compound; space group; method; result; expt.
Cs1 Li2 S4 Sb1; I-42m, #121; r2SCAN+rVV10; computed band gap 2.49 eV; -
bronze-phase titanium dioxide; -; r2SCAN meta-GGA; formation energy from the elements -3.25 eV per atom; TiO2 (phase not stated): formation enthalpy -944.7 kJ/mol, or -3.264 eV/atom (298 K)
silver carbonate; P2_1/m, #11; HSE06 hybrid DFT; computed band gap 1.90 eV; band gap 2.5 eV (monoclinic)
H6 K2 Li1 Mg1; Fm-3m, #225; r2SCAN meta-GGA; formation energy from the elements -0.13 eV per atom; -
Ir2In5; I4/mmm; r2SCAN meta-GGA; formation energy from the elements -0.24 eV per atom; -
CmFe4P12; Im-3, #204; r2SCAN meta-GGA; bulk modulus 164 GPa; -
Mg1 N1 Na1; P6_3/mmc, #194; r2SCAN meta-GGA; formation energy from the elements -0.31 eV per atom; -
Cr1 S3 Sc1; R3c, #161; r2SCAN meta-GGA; total magnetic moment per atom 0.60 Bohr magnetons per atom; -
B4 Na3 Ni4 O12; R3, #146; r2SCAN+U; "modulus of elasticity in shear 27 GPa; E 70 GPa"; -
Hg1 S4 Sn1 Tl2; I-42m, #121; r2SCAN+rVV10; computed band gap 1.22 eV; -
V2GeC; P63/mmc; r2SCAN meta-GGA; formation energy from the elements -0.54 eV per atom; -
In1 Pd3; P6_3/mmc, #194; DFT (PBE); total magnetic moment per atom 0.00 Bohr magnetons per atom; -